Calculated properties

When monoclinic Al4Sb3Bi in Cm is calculated with PET-OMat-S (machine-learned potential), the bulk modulus B0 is 45 GPa.